1. ordered Sc₀.₅Al₀.₅N [Pmmn, no. 59]: LDA (remark: doubtful) static permittivity 41.3
2. InGaO3 [R32]: PBE static permittivity 15.8
3. NaNCO [Cm, no. 8]: PBE static permittivity 4.6
4. ordered Mg₀.₅Zn₀.₅Cl₂ [C2/m, no. 12]: PBE+D3(BJ) static permittivity 7.3
5. ordered AlP₀.₇₅As₀.₂₅ [Cm, no. 8]: r2SCAN static permittivity 9.7
6. ordered Sn₀.₂₅Si₀.₂₅Ge₀.₅O₂ [P1̄, no. 2]: PBEsol static permittivity 14.0
7. trigermanium tetranitride [I4̄3d, no. 220]: PBEsol static permittivity 12.3; vs experiment: Ge3N4 (phase not stated): static permittivity 6.5 (film)
8. ordered Al₀.₇₅Ga₀.₂₅As [P4̄3m, no. 215]: PBE (remark: doubtful) static permittivity 12.8